First-principles data

formula; method; remark; interlayer mass-transport rate per path, exchange mechanism, downward, at 25 °C [s⁻¹]; interlayer mass-transport rate per path, exchange mechanism, downward, at 100 °C [s⁻¹]; interlayer mass-transport rate per path, exchange mechanism, downward, at 250 °C [s⁻¹]; interlayer mass-transport rate per path, exchange mechanism, downward, at 400 °C [s⁻¹]
Ni monomer at a close-packed step on Ir(100); transition-state theory on RPBE with r²SCAN+rVV10's prefactor; "the same calculation in r2SCAN+rVV10 missed its lab check on barriers; functionals disagree on its spin; the prefactor is assumed, and may be tenfold off"; 1.8e-14; 3.5e-09; 0.0037; 8.2
a single Ni adatom at a close-packed step of V(110); transition-state theory on PBEsol; "the same calculation in r2SCAN+rVV10 missed its lab check on barriers; the adatom is metastable, as it's lower once it enters or rearranges the surface; the prefactor is assumed, and may be tenfold off"; 7.1e+06; 8.9e+07; 1.6e+09; 7.9e+09
Cr monomer at a close-packed step on Ni(100); transition-state theory on RPBE; "the same calculation in r2SCAN+rVV10 missed its lab check on barriers; the prefactor is assumed, and may be tenfold off"; 1.9; 540; 340000; 1.2e+07
a single Ru adatom at an A step (with a square microfacet), with Ni in every third site of its edge, of Ru(0001); transition-state theory on RPBE with PBEsol's prefactor; "the same calculation in r2SCAN+rVV10 missed its lab check on barriers; functionals disagree on its spin; the added element's arrangement is assumed; the prefactor is assumed, and may be tenfold off"; 1400; 110000; 1.6e+07; 2.5e+08
individual Ir adatom at the Re(0001) B-step with triangular microfacets; transition-state theory on r²SCAN+rVV10; "this method missed its lab check on barriers; the prefactor is assumed, and may be tenfold off"; 3500; 210000; 2.3e+07; 3.1e+08
a single Ag adatom at a B step (with a triangular microfacet) of Mg(0001); transition-state theory on RPBE with r²SCAN+rVV10's prefactor; "the same calculation in r2SCAN+rVV10 missed its lab check on barriers; the adatom is metastable, as it's lower once it enters or rearranges the surface; the prefactor is assumed, and may be tenfold off; only a scale, as the barrier is under 3 kT"; 1.7e+11; 2.6e+11; 4.2e+11; 5.4e+11
single Mo adatom at a square-microfacet (A-type) step on the Zr(0001) surface; transition-state theory on r²SCAN+rVV10 with PBEsol's prefactor; "this method missed its lab check on barriers; the slab's magnetism may be an artefact; the prefactor is assumed, and may be tenfold off; only a scale, as the barrier is under 3 kT"; 6.5e+11; 9.3e+11; 1.4e+12; 1.7e+12
single Sb adatom at a square-microfacet (A-type) step on the Pt(111) surface; transition-state theory on PBEsol; "the same calculation in r2SCAN+rVV10 missed its lab check on barriers; the prefactor is assumed, and may be tenfold off"; 190; 21000; 4.2e+06; 8.1e+07
individual Bi adatom at the Hf(0001) B-step with triangular microfacets; transition-state theory on PBEsol; "the same calculation in r2SCAN+rVV10 missed its lab check on barriers; the prefactor is assumed, and may be tenfold off"; 7.4e+08; 3.2e+09; 1.7e+10; 4.2e+10
Sb monomer at a close-packed step on Al(100); transition-state theory on RPBE with r²SCAN+rVV10's prefactor; "the same calculation in r2SCAN+rVV10 missed its lab check on barriers; the prefactor is assumed, and may be tenfold off"; 8.5e-06; 0.026; 240; 39000
Ni monomer at a close-packed step on Ag(100); transition-state theory on r²SCAN+rVV10; "this method missed its lab check on barriers; the adatom is metastable, as it's lower once it enters or rearranges the surface; functionals disagree on its spin; the prefactor is assumed, and may be tenfold off"; 1.7e+07; 2.1e+08; 3.5e+09; 1.7e+10